DFT results

DFT (LDA) run on Au2AgIn2 [P3m1, no. 156], biaxial ε∥ = +4.5%, (0001) plane finished: computed bandgap = 0.0 eV